DFT results

r²SCAN run on ordered ScMg0.5Zn1.5 (P-3m1), (0001) surface, outermost layer Zn, subsurface Sc finished: work function Φ = 4.08 eV
r²SCAN run on La5Ge6 (Cmmm), (001) surface, outermost layer a half-occupied layer of La2Ge4, subsurface La3Ge2 finished: work function Φ = 3.18 eV
r²SCAN run on Nb5Sr5O17 (Pnnm), (100) surface, outermost layer O (out of 5 O), subsurface 4 O (out of 5 O) and O finished: work function Φ = 3.43 eV
r²SCAN run on PtPd2Fe3 (Cmmm), (131) surface, outermost layer PtPd2Fe3, subsurface PtPd2Fe3 finished: work function Φ = 4.73 eV
r²SCAN run on Zr2Ag (I4/mmm), (103) surface, ending in Zr2Ag over Zr2Ag finished: work function Φ = 3.91 eV
r²SCAN run on RhNi2Mn3P3 (Amm2), (011) surface, outermost layer Mn, subsurface P and Ni finished: work function Φ = 4.30 eV
r²SCAN run on TaZn2 (P63/mmc), (10-10) surface, ending in 2 Zn over 2 Zn and Ta2Zn finished: work function Φ = 4.35 eV
r²SCAN run on Pd3Y4Ge (Pmm2), (011) surface, outermost layer Y, subsurface Pd and Ge finished: work function Φ = 3.35 eV
r²SCAN run on Ga4Pt2ScY (Amm2), (102) surface, outermost layer Y, subsurface 2 Ga finished: work function Φ = 3.52 eV
r²SCAN run on Pt2NiO6 (P-31m), (10-11) surface, outermost layer O, subsurface O and Pt finished: work function Φ = 6.58 eV
r²SCAN run on GaMnIr2 (Fm-3m), (100) surface, outermost layer a half-occupied layer of MnGa, subsurface 2 Ir finished: work function Φ = 4.00 eV
r²SCAN run on Ni2SrP2 (I4/mmm), (101) surface, outermost layer P, subsurface Ni finished: work function Φ = 4.45 eV
r²SCAN run on Sc2Nb3Si4 (Pnma), (100) surface, ending in half a plane of Sc over Si finished: work function Φ = 3.47 eV
r²SCAN run on Ga5RhU (P4/mmm), (100) surface, outermost layer 3 Ga, subsurface URhGa2 finished: work function Φ = 4.61 eV
r²SCAN run on PtNbSi (Pnma), (001) surface, outermost layer Nb, subsurface Si finished: work function Φ = 4.51 eV
r²SCAN run on CaC2-type ytterbium dicarbide, (110) surface, outermost layer YbC2, subsurface YbC2 finished: work function Φ = 3.07 eV
r²SCAN run on SnGaAg2Ba (Imm2), (112) surface, outermost layer a half-occupied layer of Ga, subsurface Ag finished: work function Φ = 3.69 eV
r²SCAN run on Sr4Mg3Ag (P4/mmm), (104) surface, ending in Sr4Mg3Ag over Sr4Mg3Ag finished: work function Φ = 2.84 eV
r2SCAN+rVV10 run on BaSb2 (P21/m), (001) surface, outermost layer a half-occupied layer of Ba, subsurface Sb finished: work function Φ = 2.13 eV
r²SCAN run on NiMg4 (I4/m), (310) surface, outermost layer Mg, subsurface Mg finished: work function Φ = 3.30 eV
r²SCAN run on Ir2TaGe2 (Pnnm), (031) surface, outermost layer Ir2Ge, subsurface Ta finished: work function Φ = 4.69 eV
r2SCAN+rVV10 run on ordered AgTe1.5S0.5 (Cc), (001) surface, outermost layer Te, subsurface Te and S finished: work function Φ = 5.53 eV
r²SCAN run on Au3SrBa4 (Cc), (102) surface, outermost layer BaSr0.5Au0.5 (out of Ba4SrAu2), subsurface a half-occupied layer of Au, Ba3SrAu1.5 (out of Ba4SrAu2) and Au finished: work function Φ = 2.43 eV
r2SCAN+rVV10 run on Bi2SnIn2 (C2/m), (113) surface, outermost layer In (out of InBi), subsurface Bi (out of InBi) and In finished: work function Φ = 4.12 eV